Q: What does r²SCAN give for CsH₂PO₃ (cesium dihydrogen phosphite) (No. 14)?
A: The mean Bader basin volume V_Bader of Cs is 36.9 Å³, the mean Bader basin volume V_Bader of H is 6.5 Å³, the mean Bader basin volume V_Bader of P is 3.9 Å³ and the mean Bader basin volume V_Bader of O is 19.3 Å³.

Q: What does r²SCAN give for Os₃Be₁₇ (No. 204)?
A: The mean Bader basin volume V_Bader of Os is 44.7 Å³ and the mean Bader basin volume V_Bader of Be is 2.5 Å³.

Task: estimate the r²SCAN result for Ca₅Ni (No. 62).
Answer: mean Bader basin volume V_Bader of Ca 26.8 Å³ and mean Bader basin volume V_Bader of Ni 65.4 Å³

Q: What does r²SCAN give for BaCoAs₂ (No. 42)?
A: The mean Bader basin volume V_Bader of Ba is 26.8 Å³, the mean Bader basin volume V_Bader of Co is 13.4 Å³ and the mean Bader basin volume V_Bader of As is 26.5 Å³.

Q: What does r2SCAN+rVV10 give for C12H14CoN4O6 (P-1)?
A: The mean Bader basin volume V_Bader of Co is 9.2 Å³, the mean Bader basin volume V_Bader of C is 8.4 Å³, the mean Bader basin volume V_Bader of O is 16.2 Å³, the mean Bader basin volume V_Bader of N is 14.2 Å³ and the mean Bader basin volume V_Bader of H is 5.0 Å³.

Q: What does r2SCAN+rVV10 give for CH4O7P2Pu (P-1)?
A: The mean Bader basin volume V_Bader of Pu is 15.9 Å³, the mean Bader basin volume V_Bader of H is 3.7 Å³, the mean Bader basin volume V_Bader of C is 12.3 Å³, the mean Bader basin volume V_Bader of P is 3.4 Å³ and the mean Bader basin volume V_Bader of O is 15.8 Å³.

Task: estimate the r2SCAN+U result for NiNb₃(PO₄)₆ (No. 1).
Answer: mean Bader basin volume V_Bader of Ni 7.5 Å³, mean Bader basin volume V_Bader of Nb 8.8 Å³, mean Bader basin volume V_Bader of P 2.8 Å³ and mean Bader basin volume V_Bader of O 16.1 Å³

Task: estimate the r²SCAN result for AgHfO(AsO₄) (No. 15).
Answer: mean Bader basin volume V_Bader of Ag 19.6 Å³, mean Bader basin volume V_Bader of Hf 10.0 Å³, mean Bader basin volume V_Bader of As 7.6 Å³ and mean Bader basin volume V_Bader of O 14.7 Å³

Q: What does r²SCAN give for GaAsO₄·H₂O (No. 15)?
A: The mean Bader basin volume V_Bader of Ga is 7.1 Å³, the mean Bader basin volume V_Bader of H is 1.4 Å³, the mean Bader basin volume V_Bader of As is 7.4 Å³ and the mean Bader basin volume V_Bader of O is 14.6 Å³.

Q: What does r²SCAN give for Yb₃Pd₄Ge₄ (No. 71)?
A: The mean Bader basin volume V_Bader of Yb is 15.5 Å³, the mean Bader basin volume V_Bader of Pd is 19.7 Å³ and the mean Bader basin volume V_Bader of Ge is 19.7 Å³.

Task: estimate the r²SCAN result for Gd2Mg3Ni2 (Cmmm).
Answer: mean Bader basin volume V_Bader of Gd 19.8 Å³, mean Bader basin volume V_Bader of Mg 22.5 Å³ and mean Bader basin volume V_Bader of Ni 22.6 Å³

Task: estimate the r²SCAN result for Ca₂Au₇In (No. 115).
Answer: mean Bader basin volume V_Bader of Ca 14.1 Å³, mean Bader basin volume V_Bader of Au 24.3 Å³ and mean Bader basin volume V_Bader of In 18.2 Å³

Task: estimate the r²SCAN result for Y₆AgGa₂ (No. 71).
Answer: mean Bader basin volume V_Bader of Y 22.6 Å³, mean Bader basin volume V_Bader of Ag 43.8 Å³ and mean Bader basin volume V_Bader of Ga 32.2 Å³

Task: estimate the r²SCAN result for MgSi₂B₁₂ (No. 62).
Answer: mean Bader basin volume V_Bader of Mg 5.3 Å³, mean Bader basin volume V_Bader of Si 9.1 Å³ and mean Bader basin volume V_Bader of B 9.8 Å³

Task: estimate the r2SCAN+U result for Sr₂La₂CuTi₃O₁₂ (No. 123).
Answer: mean Bader basin volume V_Bader of Sr 17.3 Å³, mean Bader basin volume V_Bader of La 17.3 Å³, mean Bader basin volume V_Bader of Cu 9.1 Å³, mean Bader basin volume V_Bader of Ti 6.7 Å³ and mean Bader basin volume V_Bader of O 12.9 Å³

Q: What does r²SCAN give for Ti6Rh5Zn (C2/m)?
A: The mean Bader basin volume V_Bader of Ti is 10.0 Å³, the mean Bader basin volume V_Bader of Rh is 20.6 Å³ and the mean Bader basin volume V_Bader of Zn is 15.7 Å³.

Task: estimate the r²SCAN result for Sc8RuZn2 (C2/m).
Answer: mean Bader basin volume V_Bader of Sc 14.6 Å³, mean Bader basin volume V_Bader of Ru 42.6 Å³ and mean Bader basin volume V_Bader of Zn 35.1 Å³

Task: estimate the r²SCAN result for Ti₂NiZn₂ (No. 129).
Answer: mean Bader basin volume V_Bader of Ti 11.9 Å³, mean Bader basin volume V_Bader of Ni 14.9 Å³ and mean Bader basin volume V_Bader of Zn 15.9 Å³

Task: estimate the r²SCAN result for BaZnGa (No. 64).
Answer: mean Bader basin volume V_Bader of Ba 30.5 Å³, mean Bader basin volume V_Bader of Zn 26.0 Å³ and mean Bader basin volume V_Bader of Ga 29.5 Å³

Q: What does r²SCAN give for La₃TiP₅ (No. 193)?
A: The mean Bader basin volume V_Bader of La is 20.4 Å³, the mean Bader basin volume V_Bader of Ti is 9.6 Å³ and the mean Bader basin volume V_Bader of P is 24.6 Å³.

Q: What does r2SCAN+rVV10 give for Nb₂OF₈ (No. 13)?
A: The mean Bader basin volume V_Bader of Nb is 9.0 Å³, the mean Bader basin volume V_Bader of O is 15.3 Å³ and the mean Bader basin volume V_Bader of F is 15.3 Å³.

Task: estimate the r2SCAN+rVV10 result for C16H14CaO8 (C2/c).
Answer: mean Bader basin volume V_Bader of Ca 11.7 Å³, mean Bader basin volume V_Bader of H 5.2 Å³, mean Bader basin volume V_Bader of C 9.8 Å³ and mean Bader basin volume V_Bader of O 17.6 Å³

Task: estimate the r²SCAN result for KCo₂As₂ (No. 139).
Answer: mean Bader basin volume V_Bader of K 19.8 Å³, mean Bader basin volume V_Bader of Co 12.7 Å³ and mean Bader basin volume V_Bader of As 25.2 Å³

Q: What does r2SCAN+rVV10 give for In(IO₃)₂(OH)·H₂O (No. 2)?
A: The mean Bader basin volume V_Bader of In is 11.5 Å³, the mean Bader basin volume V_Bader of H is 1.9 Å³, the mean Bader basin volume V_Bader of I is 16.3 Å³ and the mean Bader basin volume V_Bader of O is 15.6 Å³.

Q: What does r²SCAN give for Y₄AgGa₁₂ (No. 229)?
A: The mean Bader basin volume V_Bader of Y is 15.9 Å³, the mean Bader basin volume V_Bader of Ag is 21.2 Å³ and the mean Bader basin volume V_Bader of Ga is 19.8 Å³.

Q: What does r2SCAN+rVV10 give for cyclotriborazane (B₃N₃H₁₂)?
A: The mean Bader basin volume V_Bader of N is 13.0 Å³, the mean Bader basin volume V_Bader of H is 7.2 Å³ and the mean Bader basin volume V_Bader of B is 2.4 Å³.

Task: estimate the r²SCAN result for Pd₅Cu₆Au (No. 65).
Answer: mean Bader basin volume V_Bader of Pd 15.6 Å³, mean Bader basin volume V_Bader of Cu 10.8 Å³ and mean Bader basin volume V_Bader of Au 17.6 Å³

Q: What does r2SCAN+rVV10 give for Ti₄OS₈Cl₆ (No. 15)?
A: The mean Bader basin volume V_Bader of Ti is 8.5 Å³, the mean Bader basin volume V_Bader of O is 9.9 Å³, the mean Bader basin volume V_Bader of S is 25.9 Å³ and the mean Bader basin volume V_Bader of Cl is 31.3 Å³.

Task: estimate the r2SCAN+rVV10 result for FrSrSb (No. 129).
Answer: mean Bader basin volume V_Bader of Fr 51.3 Å³, mean Bader basin volume V_Bader of Sr 23.4 Å³ and mean Bader basin volume V_Bader of Sb 67.9 Å³

Q: What does r²SCAN give for YFePt₆ (No. 123)?
A: The mean Bader basin volume V_Bader of Y is 12.1 Å³, the mean Bader basin volume V_Bader of Fe is 9.6 Å³ and the mean Bader basin volume V_Bader of Pt is 17.7 Å³.

Q: What does r2SCAN+rVV10 give for Na₂CaHgSb₂ (No. 26)?
A: The mean Bader basin volume V_Bader of Na is 10.6 Å³, the mean Bader basin volume V_Bader of Ca is 15.4 Å³, the mean Bader basin volume V_Bader of Hg is 30.4 Å³ and the mean Bader basin volume V_Bader of Sb is 48.5 Å³.

Q: What does r2SCAN+rVV10 give for Tl₂BiInCl₆ (No. 146)?
A: The mean Bader basin volume V_Bader of Tl is 33.1 Å³, the mean Bader basin volume V_Bader of Bi is 21.1 Å³, the mean Bader basin volume V_Bader of In is 28.4 Å³ and the mean Bader basin volume V_Bader of Cl is 31.6 Å³.